Formula & Case & Method & Remark & Isotropic ¹¹⁵In hyperfine coupling [MHz] & Principal ¹¹⁵In hyperfine value (smallest in size) [MHz] & Principal ¹¹⁵In hyperfine value (middle in size) [MHz] & Principal ¹¹⁵In hyperfine value (largest in size) [MHz] \\
\hline
reduced-density amorphous InGaZnO4 (ρ = 5.53 g cm⁻³) & In atom (neighbours O at 2.03, 2.14, 2.14 and 2.27 Å; H at 1.87 Å; nearest metal Zn at 3.19 Å; 1.87 Å from the defect) at an O vacancy holding one H (charge 0; as H on metal; the missing O was bonded to 2 In and 1 Zn; nearest metals Zn at 1.9 Å, In at 2.2 Å, In at 2.2 Å, In at 3.2 Å and Zn at 3.2 Å) & HSE06 on r²SCAN geometries & not checked against measurements; a learned potential made the glass; it may ionize in a larger cell; this method's Ga and In couplings were 30 to 70% too small in two measured radicals; the isotropic part lacks core polarization; this form is never the stable one in HSE06 & 163 & 152 & 153 & 184 \\